Pt2SnSb3 in Pm, neutral Sb vacancy (site 3 of 3), 24-atom cell, from the pure elements; PET-MAD-S 1.6 (machine-learned potential); formation energy 2.8 eV